* K$_{11}$Bi$_{5}$O$_{12}$ (P1): r2SCAN+rVV10 max ν$_{NQR}$(²⁰⁹Bi) 336.4 MHz
* Na$_{12}$Bi$_{4}$O$_{11}$ (Cm): r2SCAN+rVV10 max ν$_{NQR}$(²⁰⁹Bi) 218.0 MHz